According to r²SCAN+rVV10, Mg2CdPd3Zn2 (space group Immm, orthorhombic) has a density of states within about 0.4 eV of the Fermi energy of 0.239 states/eV per atom and a mixing enthalpy with respect to Immm Mg3Pd3Zn2 and Immm Cd3Pd3Zn2 of -17.09 meV atom⁻¹.